DFT results

La3Si2 (#127) by MACE-MPA-0 (machine-learned potential) -> formation energy from the elements -0.64 eV atom⁻¹
K3TaNbSbO9 (#38) by GGA-PBE (remark: doubtful: it includes the strain energy of another functional's geometry) -> formation energy from the elements -2.16 eV atom⁻¹
YLuSe2F2 (R-3m) by GGA-PBE -> formation energy from the elements -2.82 eV atom⁻¹
monoclinic Li2ZrO3 (C2/c) by GGA-PBE -> formation energy from the elements -2.75 eV atom⁻¹ [experiment: formation enthalpy = -1760.2 kJ/mol, or -3.0405 eV/atom (298.15 K)]
CaY2Te2Se2 (P2/m) by revPBE (remark: doubtful: it includes the strain energy of another functional's geometry) -> formation energy from the elements -1.67 eV atom⁻¹
ordered Sn0.5Ge0.5Se2 (#10), two-dimensional crystal, 1-layer by rev-vdW-DF2 (remark: doubtful: it includes the strain energy of another functional's geometry) -> formation energy from the elements -0.16 eV atom⁻¹
CuAu-type NaBi by r2SCAN+D4 (remark: doubtful: it includes the strain energy of another functional's geometry) -> formation energy from the elements -0.37 eV atom⁻¹ [experiment: formation enthalpy = -15.6 kcal/mol (298 K)]
ordered ZrAs1.25P0.75 (#6) by GGA-PBEsol -> formation energy from the elements -0.97 eV atom⁻¹
ScYN2 (#123) by r²SCAN (remark: doubtful: it includes the strain energy of another functional's geometry) -> formation energy from the elements -1.99 eV atom⁻¹
HfGe2N4 (#160) by GGA-PBEsol (remark: doubtful) -> formation energy from the elements -0.54 eV atom⁻¹
GeHf2N4 (Pm) by PET-OMAD-S (machine-learned potential) -> formation energy from the elements -1.06 eV atom⁻¹
Y3AlN4 (#215) by r²SCAN (remark: doubtful: it includes the strain energy of another functional's geometry) -> formation energy from the elements -1.55 eV atom⁻¹
La2Bi (I4/mmm) by PET-OMAD-S (machine-learned potential) -> formation energy from the elements -0.72 eV atom⁻¹
Bi2Sb4Te9, two-dimensional crystal by rSCAN (remark: doubtful: it includes the strain energy of another functional's geometry) -> formation energy from the elements -0.16 eV atom⁻¹
Si3Ge2Sn (P3m1) by LDA (remark: doubtful: it includes the strain energy of another functional's geometry) -> formation energy from the elements 0.09 eV atom⁻¹
ordered Ge0.5Si0.5O2 (#4) by GGA-PBE -> formation energy from the elements -2.12 eV atom⁻¹
HfZr2NbN4 (#187) by GGA-PBE (remark: doubtful: it includes the strain energy of another functional's geometry) -> formation energy from the elements -1.73 eV atom⁻¹
KNaLi2Te2 (Pmma) by PBE+D3(BJ) (remark: doubtful: it includes the strain energy of another functional's geometry) -> formation energy from the elements -1.05 eV atom⁻¹
Zn4CdS3Se2 (Cm) by PET-OMat-S (machine-learned potential) -> formation energy from the elements -0.73 eV atom⁻¹
GeBiSbSe4 (#160), two-dimensional crystal, 1-layer by r2SCAN+rVV10 (remark: doubtful: it includes the strain energy of another functional's geometry) -> formation energy from the elements -0.24 eV atom⁻¹
MgPbO2 (P4mm) by PBE+D3(BJ) -> formation energy from the elements -1.69 eV atom⁻¹
Pb3Sn3S3TeSe2 (#8) by GGA-PBE -> formation energy from the elements -0.45 eV atom⁻¹
ZrCu2Cd (#225) by GGA-PBE -> formation energy from the elements -0.18 eV atom⁻¹
Li4NaAg3S4 (#215) by SevenNet-0 (machine-learned potential) -> formation energy from the elements -0.79 eV atom⁻¹